r2SCAN+rVV10 run on bare Ru(0001), trihydrido(trimethylamine)aluminium adsorbed on a full inhibitor layer of butanethiol (bound by BuSH → C4H9S* + ½ H2; 5.7 per nm²), 1.57 nm² cell finished: shortest distance from the molecule's Al to an inhibitor's H = 3.06 Å, Δz of the precursor's Al from the undisturbed layer's top heavy atom, positive above it = 2.1 Å, net charge of the adsorbed molecule by Bader charge analysis = 0.03 e